Calculated properties

Formula	Case	Functional	Remark	Mean partial charge from Bader analysis on the germanium attached to it before momentum transfer [e]
initially bare Ge(100), with buckled dimers (p(2×2)), then modified (added HBr: 0.8 per nm²)	recoil ejection of Br from the surface, kick along the outward normal to the Br atom, which has 1 Br-Ge bond to the surface and is outermost, 1.28 nm² cell at 0 K	r²SCAN	Bader's method divides the host's own bonds unreliably	0.33